Simulation summary

DFT (PBEsol) run on ScCuOS (100) surface in P4/nmm, 3.6 Å thick finished: calculated band gap = 1.19 eV
HISS run on Sc3PdO (100) surface in I4/mcm, 12.1 Å thick finished: calculated band gap = 0.00 eV
hybrid DFT (HSE06) run on Ta3W4 (001) surface in I4/mmm, 11.3 Å thick finished: calculated band gap = 0.00 eV
hybrid DFT (HSE06) run on Pt4NiCu4 (001) surface in I4/mmm, 3.7 Å thick finished: calculated band gap = 0.00 eV